First-principles data

4H-SiC (P63mc), W on Si's site, 4H polytype, charge 0, spin 1, on the quasi-cubic site of Si, about C3v symmetry, nucleus: Si with 4 C at 1.87 to 1.89 Å, 3.2 Å from the atom with the most spin, mean of 3 alike by DD-PBE0 on HSE06 geometries => net spin on the atom (in its Voronoi cell) 0.024 electrons
Si-I, C_Si–N_Si pair, charge 0, spin 1/2, about C3v symmetry, nucleus: Si with 4 Si at 2.35 to 2.36 Å, 4.03 Å from the atom with the most spin, mean of 3 alike by HSE06 (remark: sensitive to the k-mesh) => net spin on the atom (in its Voronoi cell) 0.000 electrons, net s spin on the atom (in its PAW sphere) -0.001 electrons, net p spin on the atom (in its PAW sphere) -0.001 electrons, net d spin on the atom (in its PAW sphere) 0.001 electrons
m-HfO2, Co_i, charge +1, spin 1, about Ci symmetry, nucleus: Hf with 7 O at 2.04 to 2.24 Å, 3.79 Å from the atom with the most spin, mean of 2 alike by DD-PBE0 on HSE06 geometries => net spin on the atom (in its Voronoi cell) 0.002 electrons